GGA-PBEsol run on AuHf₄C₂P in P6̄m2, (112̄0) facet, thickness t = 5.0 Å finished: surface energy per unit area = 2.43 J/m^2
vdW-DF3-opt1 run on ZnWO4 in P21/c, (001) surface, 7.7 Å film (remark: doubtful: it includes the strain energy of another functional's geometry) finished: surface energy per unit area = 1.14 J/m^2
r²SCAN run on Hf2ZrNi2Si3 in C2/m, Pd substituting for Ni (site 1 of 2), 1 in 12 finished: energy of substitution = 0.06 eV
r2SCAN+D3(BJ) run on BSF in P2₁/m, Br_S, on 1 of 16 sublattice sites (remark: doubtful: the k-mesh, or the interpolation on it, may be too coarse) finished: average distance from the impurity site to the 3 nearest atoms = 2.347 angstrom
HSE run on ScLa₃O₆ in R3̄ finished: theoretical density = 5.641 g/cm³, ⟨dNN⟩ = 2.222 angstrom, unit-cell parameter a = 9.973 angstrom, c-axis lattice parameter = 11.43 angstrom, mean La–neighbor distance (6 nearest neighbors) = 2.429 angstrom
GGA-PBEsol run on Sn₄In₃AlBa₄H₄ in P3m1 (remark: doubtful) finished: electron band mass = 0.31 mₑ
r2SCAN0 run on Zn₂Sn₃MgO₆ in Pmm2, Snᵢ×, 24 atoms per supercell finished: calculated maximum gap around the Fermi energy = 1.345 eV, calculated highest occupied to lowest unoccupied eigenvalue gap = 1.345 eV
PET-MAD-S 1.6 (machine-learned potential) run on PdBaSb₂ in P2₁/m, Bᵢ×, 32-atom supercell, referenced to the pure elements finished: formation enthalpy = 2.93 eV